First-principles data

Crystal  Space group  System  Functional  Result  measured
germanium arsenide  -  freestanding sheet  LDA  ionization energy 5.5 eV  -
rhombohedral GaInO<sub>3</sub>  R-3  (0001) surface plane, 14.1 Å film  PBE0@PBE  theoretical band gap 4.1 eV  bulk GaInO3 (β-Ga2O3 type, C2/m): band gap = 3.3 eV (approximate)